First-principles data

## Zr$_4$InB$_2$Se (P-6m2, hexagonal)
HSE06 results
calculated electronic band gap: 0.00 eV